Calculated properties

With LAK on r²SCAN geometries, we obtain for an O atom (bonded to 2 In and 1 Zn at 1.96 to 2.07 Å) in low-density a-InGaZnO<sub>4</sub> model with ρ = 5.53 g·cm⁻³ (melt-quench model no. 8, without defects) (remark: such values missed their lab check; a learned potential made the glass) a ¹⁷O NMR quadrupolar coupling parameter C_Q of 4.57 MHz.